Computed values

compound & space group & system & theory & remark & result \\
\hline
a-In–Ga–Zn–O with cation ratio In:Ga:Zn = 2:1:1 & - & O atom (bonded to 3 In and 1 Ga; to 2 In and 1 Ga without the defect; 2.76 Å from the defect) at interstitial H (charge -1; as H on metal; nearest metals In at 1.9 Å, In at 2.0 Å, Ga at 3.2 Å, Ga at 3.3 Å and In at 3.3 Å) & r2SCAN & not checked against measurements; a learned potential made the glass; usually not the lowest form at this charge; without the cell's charged background, about 0.2 eV higher per unit of positive charge; with the core hole its sign may differ & initial-state chemical shift of the O 1s binding energy from its mean in the defect-free film 0.24 eV; change in the atom's initial-state O 1s binding energy on introducing the defect -0.05 eV \\
oxygen vacancy (V_O) close to the interface between amorphous Al$_{2}$O$_{3}$ and amorphous SiO$_{2}$ & - & 3-coordinated site (all Al) in amorphous Al$_{2}$O$_{3}$, 0.5 Å away from interface 2 & HSE06 & one site in one model; a metastable level; includes a wider rearrangement of the stack; not converged with the cell's size; a lower structure may be missing; this method missed its lab check; includes rebonding & vertical trap level E$_{T}$ − E$_{V}$(a-Al$_{2}$O$_{3}$) for charge +1 → +2 2.02 eV; reorganisation energy released in charge state +2 after vertical charge transition from +1 1.91 eV; mass-weighted structural difference between the equilibrium geometries in charge states +2 and +1 15.0 amu^½ Å \\
gaseous WOCl4(NCMe) & - & name: (acetonitrile)tetrachlorooxotungsten & ωB97M-V without VV10//ωB97X-D3(BJ) & not checked against measurements & isotropic static electronic polarizability 20.5 Å^3 \\
a-In–Ga–Zn–O with cation ratio In:Ga:Zn = 3:1:1 & - & In atom (bonded to 5 O at 2.06 to 2.32 Å), quenched, defect-free, sample ID 1 & r2SCAN & such values missed their lab check, which had only other elements; a learned potential made the glass; the sign means little, as η is near 1 & QCC C_Q for In-115 -209 MHz; electric field gradient asymmetry parameter 0.94 \\
α-In$_{2}$Se$_{3}$-structured Ga$_{2}$Se$_{3}$ single layer & - & relaxed from a polar start, fourfold metal below and sixfold above & HSE06 on r2SCAN+rVV10 geometries & not checked against measurements & VBM energy at 0.32 of the Γ→M path referenced to the vacuum level above -6.625 eV; Γ-valley conduction band edge E$_{c}$ relative to the vacuum level on the upper side -4.763 eV \\
SiO$_{2}$ (amorphous) & - & one He atom, at one supercell's bottleneck, ringed by 6 Si and 6 O atoms and centred 2.31 Å from the nearest atom of the empty host, with a closest He–O contact of 2.47 Å & rev-vdW-DF2 on r2SCAN+rVV10 geometries & not checked against measurements; a learned potential made the glass & E$_{TS}$ − E$_{gas}$ for permeation (TS: highest point of the easiest path through the glass, gas: free-gas reference state) 0.20 eV; E$_{TS}$ − E$_{min}$ for diffusion (TS: highest point of the easiest path through the glass, min: lowest-energy site) 0.25 eV \\
gas-phase reaction SiCl3(CH2CH2CH3) + SiH(OSiH3)3 → SiHCl2(CH2CH2CH3) + SiCl(OSiH3)3 & - & second reactant: a molecular model of a hydride; surface modeled: silica & ωB97X-D3(BJ) & - & length of the first reactant's silicon–chlorine bond undergoing reaction 2.04 Å; Mayer bond order of the first reactant's reacting silicon–chlorine bond 1.20; net charge on the Si atom in reactant 1 by Hirshfeld partitioning 0.36 e; bond distance d(Si–H) (reactant 2, reacting bond) 1.47 Å; Mayer bond order (MBO) of the reactive Si–H bond in the second reactant 0.97; Hirshfeld charge q(Si) at the reaction centre of the second reactant 0.56 e \\
the third transition state in the aqueous cleavage of the Si-Si bond of SiH2(OH)-Si(OH)3 (a cluster model of silicon) by F⁻ & - & 3 further explicit waters, etchant at 1 mol/L, associative path; at this point: 2 H transfers & B3LYP-D4/C-PCM & - & silicon–silicon separation along the bond to the leaving group 4.384 Å; magnitude of the imaginary wavenumber 1142 cm^-1 \\
the gas-phase ion-pair formation e⁻ + Nb(NtBu)Cl → NbCl⁻ + NtBu⁺ (rearranged) + e⁻ & - & - & r2SCAN-D4//ωB97X-D3(BJ) & not checked against measurements; a ground state's spin is unsure & reaction threshold energy from thermochemistry at 0 K 10.04 eV \\
Ca-doped polar orthorhombic HfO$_{2}$ (Pca2₁) with Ca on 3.12% of cation sites and charge-compensating vacancies on 1.56% of O sites & - & (111) film, -3% biaxial strain, Hf$_{31}$CaO$_{63}$ SQS cell, homogeneous polarization switching via Pbcm with O crossing the cation planes & LDA & the same calculation in r2SCAN+rVV10 missed its lab check; real films switch at far lower fields & intrinsic E$_{c}$ from the steepest slope of the path (forward) 17.4 MV/cm; intrinsic switching field from the maximum slope of the energy path, backward 22.1 MV/cm \\
the reaction CNH2* → NH2* + C* on Mo(111) & - & - & harmonic transition-state theory on optB88-vdW//rev-vdW-DF2 & the same calculation in rev-vdW-DF2 missed its lab check on barriers; a lower minimum than the products' lies just after the saddle & log10 of the reverse reaction rate per site in s⁻¹ at unit coverages and 300 °C -0.1 \\
hydrogenated amorphous silicon nitride (a-SiN:H, 20 at.% H, Si$_{44}$N$_{62}$H$_{26}$ supercell) & - & reaction Si-N + H2O → Si-OH + H-N of one molecule with one Si-N bond, at one 1.79 Å bond picked for a low transition state and for a low product, with the attacked Si bonded to 1 H and 3 N, and the leaving N to 1 H and 2 Si at angles of 109° and 136° to the bond & PBE0-D3(BJ) on r2SCAN+rVV10 geometries & barely checked against measurements; the glass is a bond-switching model; probably about 0.2 eV too low, to judge by coupled cluster on molecules & activation energy relative to the molecule's lowest-energy state next to the bond 0.65 eV \\
adsorbate-free Si-terminated Ge(001) surface with 2×1 periodicity & - & reaction BH3(g) → BH2* + H* (dissociative adsorption) at the two atoms of one dimer (bare Si and bare Si), surface cell area 2.56 nm² & HSE06-D3(BJ)//r2SCAN+rVV10 & not checked against measurements & energy change on going from the separated reactants to the product -2.09 eV \\
Ag_Si in CsCl-type RuSi(110) (Ru/Si termination, site depth 2.1 Å) & - & - & BEEF-vdW on rescaled rev-vdW-DF2 geometries & the same calculation in rev-vdW-DF2 missed its lab check on pure metals & substitution energy E$_{sub}$ (Ag on the Si site, elemental solid reference states) 3.17 eV; solute segregation energy (zero at the corresponding site 4.2 Å deep, negative where this site is more stable) 0.23 eV \\
IrI* -> Ir* + I* on IrAl(110) terminated by both Al and Ir & - & - & harmonic transition-state theory on rev-vdW-DF2 & this method missed its lab check on barriers & 200 °C forward rate constant, log10(k/s⁻¹) 8.9; 300 °C forward rate constant, log10(k/s⁻¹) 9.5; 400 °C forward rate constant, log10(k/s⁻¹) 10.0; log10 of the reverse reaction rate per site in s⁻¹ at unit coverages and 300 °C 10.8 \\
interstitial O in amorphous In-Ga-Zn oxide (In:Ga:Zn = 2:1:3) & - & at a site where it rests at charge 0 as a peroxide ion, with O bonded to In at 2.16 Å, In at 2.25 Å, In at 2.29 Å, and O bonded to Zn at 2.07 Å, Zn at 2.10 Å, Fermi level at the conduction band minimum, against ½O2 & r2SCAN & a learned potential made the glass; not checked against measurements, and a related check on crystals missed; one site in one model; includes a lasting rearrangement of the glass & energy required to form the defect in charge state -2 -0.47 eV \\
amorphous In-Ga-Zn oxide (In:Ga:Zn = 2:1:2) & - & Ga atom (bonded to 4 O; 3.41 Å from the defect) at an O vacancy holding one H (charge +1; as H on metal; the missing O was bonded to 3 In and 1 Ga; nearest metals Ga at 1.9 Å, In at 2.2 Å, In at 2.4 Å, In at 2.5 Å and Ga at 3.4 Å) & r2SCAN & such values missed their lab check; a learned potential made the glass & ⁷¹Ga quadrupolar coupling constant C_Q -22.0 MHz; electric field gradient asymmetry parameter 0.65 \\
oxygen vacancy (V_O) close to the interface between amorphous HfO$_{2}$ and amorphous InGaZn$_{4}$O$_{7}$ & - & d = 0.9 Å from interface 2 into a-InGaZn$_{4}$O$_{7}$, first shell 1 Hf / 1 In / 2 Zn & HSE06 & one site in one model; this method missed its lab check & one third of the trace of the 115In hyperfine tensor A, atom with the most spin, charge state +1 1884.0 MHz \\
CH$_{3}$ on Si-terminated NiSi$_{2}$(111) & - & - & rev-vdW-DF2 & this method missed its lab check on binding energies & harmonic Gibbs free energy of adsorption at 10 Pa and 200 °C -1.45 eV; harmonic Gibbs free energy of adsorption at 10 Pa and 300 °C -1.21 eV; harmonic Gibbs free energy of adsorption at 10 Pa and 400 °C -0.98 eV \\
AlN & - & substitutional Mo impurity at the Al site & r2SCAN & this charge state isn't settled & Q$_{Bader}$(Mo), q = 0 1.53 e \\
amorphous Si$_{3}$N$_{4}$ with 4.3×10¹⁴ cm⁻² NH$_{2}$ and 4.3×10¹⁴ cm⁻² NH & - & reaction N-H* + TiBr4 → N-TiBr3* + HBr, 1.16 nm² surface unit cell & optB88-vdW//r2SCAN+rVV10 & r2SCAN+rVV10 missed its lab check on barriers; its edge-sharing tetrahedra may be unusually reactive; one patch of a glass that a learned potential made; the saddle may be that of another motion; the slab has a lower form & E$_{TS}$ relative to the separated reactants -0.59 eV \\
WC & P$\bar{6}$m2, #187 & Mn diffusion via vacancies, C-site substitutional–vacancy pair, vacancy also on the C site & r2SCAN & - & Q$_{Bader}$(Mn), lowest-energy state -0.22 e; Mn magnetic moment in the lowest-energy configuration 0.0 Bohr magnetons; relaxation volume in the lowest-energy state 7.5 Å^3; minimum Mn-C distance in the ground state 2.08 Å; minimum Mn-W distance in the ground state 2.22 Å \\
manganese–gold neutral-atom pair in isolation & - & head-on approach along the lowest potential curve found, at the stated c.m. energy & scalar-relativistic LDA & not checked against measurements & internuclear separation at closest approach for E = 1 eV 1.807 Å; internuclear separation at closest approach for E = 3 eV 1.730 Å; internuclear separation at closest approach for E = 10 eV 1.571 Å; internuclear separation at closest approach for E = 30 eV 1.355 Å; internuclear separation at closest approach for E = 100 eV 1.090 Å; internuclear separation at closest approach for E = 300 eV 0.865 Å \\
InGaZnO$_{4}$ (amorphous, low density, 4.75 g/cm³) & - & O atom (neighbours Ga at 1.84 Å (which has 4 O), In at 2.17 Å (5 O), In at 2.27 Å (4 O); 3.09 Å from the defect) at an O vacancy (charge +1; the missing O was bonded to 3 In and 1 Ga; nearest metals In at 2.0 Å, In at 2.3 Å, In at 2.5 Å, Ga at 2.7 Å and Zn at 3.5 Å) & HSE06 on r2SCAN geometries & not checked against measurements; a learned potential made the glass; this form is never the stable one in HSE06 & ¹⁷O isotropic hyperfine coupling constant -91.0 MHz; ¹⁷O hyperfine tensor eigenvalue closest to zero -80.0 MHz; ¹⁷O hyperfine principal value (intermediate in magnitude) -81.0 MHz; ¹⁷O hyperfine coupling A$_{zz}$ (largest-magnitude principal value) -113 MHz \\